DFT results

[HSE06+D3(BJ)] BaP2O4H4 in Ccce, neutral v_{Ba} center, 44-site supercell, all Δμ = 0 relative to the elemental phases (remark: doubtful: it includes the strain energy of another functional's geometry): formation energy = 13.20 eV